DFT results

formula & space group & case & method & remark & result \\
\hline
A15 Mo3Sn & Pm-3n & -0.8% biaxial strain in the (110) plane & r2SCAN & - & volume 16.4 Å³ per atom \\
Au2ZnGeS4 & I-42m & - & r2SCAN & - & density 6.478 g/cm³; mean distance to the nearest neighbour 2.330 Å; lattice constant a 5.361 Å; lattice constant c 11.78 Å; mean distance from the Au site to its 4 nearest neighbours 2.498 Å \\
Au4AgIn & C2/m, No. 12 & +1.6% strain applied along the [001] axis & HSE06 & - & density of states within about 0.2 eV of the Fermi level 0.271 states/eV per atom; energy relative to the unstrained cell 1.239 meV/atom; uniaxial stress, positive in tension 1.253 GPa \\
ordered Mg0.75Cd0.25S0.25Te0.75 & R3m, No. 160 & cell parameters taken from Mg3ZnSTe3 & PBEsol & without LO-TO splitting & highest zone-center phonon frequency 331 cm⁻¹ \\
B3N2As & R32, No. 155 & cell parameters taken from B3N2P & rev-vdW-DF2 & - & calculated band gap 1.05 eV \\
Hf2Ti2Ru & R-3m, No. 166 & - & PBEsol & - & formation energy -0.35 eV per atom \\
AlSH & P1 & - & LDA & - & calculated band gap 1.83 eV \\
ZrSc7Sn4 & I-42m, No. 121 & - & PBEsol & - & density of states within about 0.4 eV of the Fermi level 0.903 states/eV per atom; shear modulus (Hill average) 36.93 GPa; Young's modulus (Hill average) 95.20 GPa; elastic constant C11 146.0 GPa; elastic constant C12 20.88 GPa; elastic constant C13 44.47 GPa \\